First-principles data

Within r²SCAN, Ni2SnSb (space group #187) is found to have a free-carrier plasma energy without interband screening of 6.35 eV, a minimum unscreened plasma energy over polarizations of 4.87 eV, a first (lowest) plasmon energy of 16.16 eV, a plasmonic figure of merit −ε′/ε″ at 633 nm of 0.13, a solar absorptance of an opaque sample of 39 % and a VLT (10 nm film) of 30 %. SrAgAu4 (space group #216) was studied in r²SCAN, where its free-carrier plasma energy without interband screening equals 4.68 eV, its plasmonic figure of merit −ε′/ε″ at 633 nm equals 0.86, its solar absorptance of an opaque sample equals 35 %, its VLT (10 nm film) equals 37 % and its average interband contribution to Im(ε) in the 800–2500 nm range equals 34.